amorphous InGaZnO4 generated with a cooling rate of 3 K/ps, O atom (bonded to 3 In and 1 Ga; 2.82 Å from the defect) at an O vacancy (charge 0; the missing O was bonded to 3 In and 1 Zn; nearest metals Zn at 1.7 Å, In at 1.8 Å, In at 2.6 Å, In at 3.1 Å and In at 3.3 Å)
functional: HSE06 on r²SCAN geometries
remark: such values missed their lab check; a learned potential made the glass
NQCC C_Q for ¹⁷O: -3.79 MHz